Simulation summary

trigonal InAl2P2As [P3m1], fixed GaAl2P2As cell by PBEsol → calculated bandgap 1.06 eV
orthorhombic RuIr5 [Cmmm] by HSE06 → calculated bandgap 0.00 eV
trigonal TiMoCN [P31m] by HSE06 → calculated bandgap 0.00 eV
cubic ZrAgIn [F-43m] by HISS (remark: doubtful: the gap is so narrow that the bands may be crossed or inverted) → calculated bandgap 0.08 eV
tetragonal Hg6SeTe5 [P-4m2] by B3PW91 → calculated bandgap 0.51 eV
BeInAlSe3S [P1] by mBEEF → calculated bandgap 2.29 eV
tetragonal Y3Ni2Au [P4/mmm], fixed Y3Ni2Cu cell by LDA → calculated bandgap 0.00 eV
orthorhombic Ca3Pd2 [Immm] by PBEsol → calculated bandgap 0.00 eV
tetragonal BaMg2P2 [I4/mmm] by HSE06 → calculated bandgap 1.32 eV
monoclinic HfNiSi4 [C2/m] by HSEsol+SOC → calculated bandgap 0.00 eV
tetragonal HfNbPd [P4/nmm] by mBEEF → calculated bandgap 0.00 eV
trigonal ordered In0.5Ga0.5Se0.5Te0.5 [P3m1], biaxial ε∥ = -1%, (0001) plane by HSE06+D3 → calculated bandgap 1.06 eV
rhombohedral GaAlNSb [R3m] by PBEsol → calculated bandgap 0.00 eV
Ru2Ge [Immm] by AM05 → calculated bandgap 0.00 eV
orthorhombic Cs2MgI3Cl [Immm] by r2SCAN → calculated bandgap 3.81 eV
rhombohedral InGa6P7 [R3m], at a pressure of 6 GPa by PBEsol+D3(BJ) → calculated bandgap 1.00 eV
Mg3Hg2ZnS6 [P3m1] by MS0 → calculated bandgap 0.99 eV
Y4Hf3ZrP4 [C2/m] by HISS → calculated bandgap 0.00 eV
monoclinic Ga2SbB2P5 [Cm], fixed Ga2AlB2P5 cell by PBEsol → calculated bandgap 0.00 eV
LaZnAs [P3m1], on the lattice of LaAuAs by HSE06 → calculated bandgap 0.00 eV
rhombohedral BeHg3SeTe3 [R3m] by revTPSS → calculated bandgap 0.00 eV
trigonal In5AlP6 [P3m1] by HSE06 → calculated bandgap 1.74 eV
Al2B3N5 [R3m], -1.5% biaxial strain in the (0001) plane by LDA → calculated bandgap 2.27 eV
rhombohedral CsAg2RhF6 [R-3], -0.8% uniaxial strain parallel to [11-20] by HSE06 → calculated bandgap 3.93 eV